Computed values

Q: What does PBEsol give for WAl (P4/nmm)?
A: The V/N is 15.2 Å³ per atom.

Q: What does LDA give for Al4 Bi3 Ga2 P3 (P-4m2)?
A: The formation enthalpy is -0.17 eV per atom.

Task: estimate the rigid-ion Morse (force field) result for the magnesium zirconium titanium oxide Mg2ZrTiO6 (C2/m).
Answer: V/N 11.1 Å³ per atom

Task: estimate the PET-OMat-S (machine-learned potential) result for the copper hafnium selenide Cu2HfSe3 (C2/m).
Answer: formation enthalpy -0.73 eV per atom

Q: What does r²SCAN give for the potassium sodium gold phosphide KNa2Au3P2 (R-3m)?
A: The mh* (harmonic average over directions) is 0.237 mₑ.

Q: What does HSE06 give for intermetallic Ta3Mo5 (Fmmm) (constrained to the W3Mo5 lattice)?
A: The calculated Eg is 0.00 eV.

Task: estimate the PBEsol result for intermetallic Mn2Fe2PdCo (P2/m) (remark: doubtful).
Answer: compression modulus 151 GPa

Q: What does PBEsol give for the yttrium palladium phosphide YPd2P2 (P4/mmm)?
A: The formation enthalpy is -0.97 eV per atom.

Q: What does LDA give for intermetallic LaIrZn (P-6m2) (uniaxial strain ∥ [1-100]: +0.8%)?
A: The D(E) averaged from about 0.2 eV below to about 0.2 eV above EF is 0.453 states/eV per atom, the ⟨vF⟩ is 4.234 10⁵ m/s, the strain-induced change in total energy is 0.067 meV atom⁻¹ and the uniaxial stress (tension positive) is 0.032 GPa.

Task: estimate the HSE06+D3(BJ) result for I4 O1 Rb1 Ta1 (C2).
Answer: mh* (harmonic average over directions) 0.824 mₑ, G_VRH 14.67 GPa, polycrystalline Young's modulus (Hill) 35.05 GPa, maximum zone-centre vibrational frequency of the computational cell 592.3 cm⁻¹ and Poisson's ratio (Voigt–Reuss–Hill average) 0.195

Q: What does HSE06 give for intermetallic YNi3Au2 (P6/mmm)?
A: The D(E) averaged from about 0.2 eV below to about 0.2 eV above EF is 0.422 states/eV per atom.

Q: What does PET-OMAD-S (machine-learned potential) give for Sb1 Te1 Y2 (P4/mmm)?
A: The G_VRH is 31.00 GPa, the polycrystalline Young's modulus (Hill) is 80.06 GPa, the elastic tensor component C11 is 103.9 GPa, the elastic tensor component C12 is 74.15 GPa, the elastic tensor component C13 is 13.00 GPa and the elastic tensor component C33 is 167.4 GPa.

Task: estimate the r²SCAN result for indium arsenate (I41/amd).
Answer: formation enthalpy -1.56 eV per atom
In experiments on InAsO4 (phase not stated), the formation enthalpy is -233.8 kcal/mol (298 K).

Task: estimate the GAM result for intermetallic Ta3Pb (P4/mmm) (remark: without LO-TO splitting).
Answer: maximum zone-center phonon frequency (no LO-TO splitting) 188 cm⁻¹

Q: What does r²SCAN give for intermetallic WPt3 (P4/mmm)?
A: The elastic-constant Debye temperature TD is 301.0 K.

Task: estimate the r²SCAN+D3(BJ)-ATM result for cesium orthoborate (P63/m).
Answer: calculated minimum direct band gap 1.342 eV

Q: What does r²SCAN give for calcium peroxide (C2/c) (+3% [010] uniaxial strain, lateral dimensions fixed) (remark: without LO-TO splitting)?
A: The maximum zone-center phonon frequency (no LO-TO splitting) is 883 cm⁻¹.

Task: estimate the SCAN+rVV10 result for Ge1 O4 Ti1 (I-4m2) (-3% biaxial strain in (001), no Poisson relaxation).
Answer: strain-induced change in total energy 37.83 meV atom⁻¹ and average in-plane stress (tensile positive) -18.11 GPa

Q: What does r²SCAN give for intermetallic Ru2Rh4In5Ga (I4mm) (uniaxial strain ∥ [110]: +1%) (remark: without LO-TO splitting)?
A: The maximum zone-center phonon frequency (no LO-TO splitting) is 232 cm⁻¹.

Q: What does HSE06 give for Ba1 Mg2 S2 Se1 (Immm) (+3% [001] uniaxial strain, lateral dimensions fixed)?
A: The calculated Eg is 2.75 eV.

Q: What does PBEsol give for the magnesium silver titanium selenide MgAg2TiSe4 (I-4) (+2.25% shear deformation between [110] and [001])?
A: The softest optical mode frequency at q = 0 (negative if unstable) is 22.85 cm⁻¹, the ⟨ε∞⟩ is 8.855 and the directionally averaged long-wavelength refractive index is 2.976.

Q: What does HSE06 give for ScAlO3 (P21/m) (+3% biaxial strain in the (100) plane, other dimensions held)?
A: The calculated minimum direct band gap is 6.540 eV.

Q: What does PBEsol give for the calcium platinum lead oxide CaPtPb2O6 (Cmmm) (2.5 GPa) (remark: doubtful)?
A: The D(E) averaged from about 0.2 eV below to about 0.2 eV above EF is 0.272 states/eV per atom.

Task: estimate the PBEsol result for intermetallic Co3RuAl2 (P4mm).
Answer: total magnetic moment per atom 0.78 μB/atom